DFT results

According to HSE, an In_Ga center in CsGaSe₂ (space group No. 15) (substitution level 1/8) has a calculated largest eigenvalue gap in the neighborhood of the Fermi level of 3.365 eV and a calculated energy separation between the highest filled and lowest empty states of 3.365 eV.